DFT results

An H atom (neighbours Zn at 1.72 Å (which has 3 O), In at 1.91 Å (3 O); nearest O at 2.70 and 2.79 Å) at an O vacancy holding one H (charge 0; as H on metal; the missing O was bonded to 1 In, 1 Ga and 1 Zn; nearest metals In at 1.5 Å, Ga at 1.8 Å, Zn at 2.2 Å, Zn at 3.4 Å and Zn at 3.5 Å) in low-density a-InGaZnO$_{4}$ model with ρ = 5.24 g·cm⁻³ was studied in LAK on r2SCAN geometries (remark: not checked against measurements; a learned potential made the glass; this form is never the stable one in HSE06), where its ¹H isotropic hyperfine coupling constant equals 334 MHz, its principal ¹H hyperfine coupling constant of least magnitude equals 331 MHz, its ¹H A-tensor principal value (middle by absolute value) equals 334 MHz and its ¹H hyperfine interaction along the principal axis of strongest coupling equals 337 MHz.

Within r2SCAN+rVV10, one gold atom adsorbed on a 1T-phase PtSe$_{2}$ monolayer (remark: may depend on the cell and k-mesh) is found to have an adatom–Se bond length (shortest) at the lowest-barrier diffusion transition state of 2.69 Å, an elevation above the unadsorbed surface's outermost atom at the activated state of the easiest hop of 1.72 Å, a Bader charge at the transition state for the most favourable hop of -0.01 e and a magnitude of the adatom's Hirshfeld spin moment at the transition state of the lowest-barrier hop of 0.19 μ_B.

Within r2SCAN+rVV10, the reaction Y-O-H* + AlMe3 → Y-O-AlMe2* + CH4 (next cycle's ligand exchange; following O-H* + YCp3 → O-Y(C5H5)2* + CpH and then O-Y(C5H5)2* + H2O → O-Y(C5H5)(OH)* + CpH and then O-Y(C5H5)(OH)* + H2O → O-Y(OH)2* + CpH; the grafted Y is bonded to three O and one OH of the surface) on α-cristobalite SiO$_{2}$(101) surface with 4.9 single silanol groups/nm² (computational cell spanning 1.63 nm^2) (remark: not checked against measurements; a surface group had already gained or lost an atom, unlike in the equation; the starting fragment isn't quite the equation's) is found to have an energy of adsorption of the unreacted species (exothermic taken as negative) of -2.12 eV, a ΔE$_{rxn}$ (separated reactants → separated products) of -2.48 eV, an E(adsorbed products before desorption) − E(separated reactants) of -2.56 eV and a desorption energy of the gas-phase product of 0.08 eV.

P on Si's site next to a vacancy of Si in ZrSiO4 in I41/amd (charge 0, spin 1/2, about Cs symmetry, nucleus: Zr with 8 O at 2.11 to 2.26 Å, 2.15 Å from the atom with the most spin) was studied in DD-PBE0 on HSE06 geometries (remark: the isotropic part lacks core polarization), where its axial hyperfine parameter b of ⁹¹Zr (defined by A∥ = a + 2b) equals -0.41 MHz.